{"compound": "LaTi11O20 (lanthanum titanium oxide)", "space_group": "P-1, #2", "method": "r²SCAN+U", "shortest Ti–O bond length [Å]": 1.85, "shortest La–O bond length [Å]": 2.39}
{"compound": "Pd8CuBi2", "space_group": "C2/m", "method": "r2SCAN", "E_f [eV/atom]": -0.18}
{"compound": "K3GaS3 (potassium gallium sulfide)", "space_group": "C2/m, #12", "method": "r²SCAN+rVV10", "energy separation ΔE to the next valence band [eV]": 0.06}
{"compound": "intermetallic Ag2Ga4Al", "space_group": "R-3m, #166", "method": "r2SCAN", "free-carrier plasma frequency [eV]": 7.57, "√⟨v_F²⟩ [×10⁵ m/s]": 11.9, "ρ0λ product [×10⁻¹⁶ Ω m²]": 10.8, "smallest principal plasma frequency [eV]": 5.49, "largest principal value of ωp [eV]": 8.42, "ρ0λ along the best axis [×10⁻¹⁶ Ω m²]": 9.04}